Computed values

compound  case  functional  remark  core-level As 3d binding-energy shift (relative to the perfect crystal) [eV]
GaAs (gallium arsenide)  B_As, charge -2, atom: As with 4 Ga at 2.45 to 2.53 Å, 3.9 Å from the defect  PBEsol ΔSCF on r2SCAN geometries  such values missed their lab check; one k-point can split like atoms by about 0.3 eV  -0.53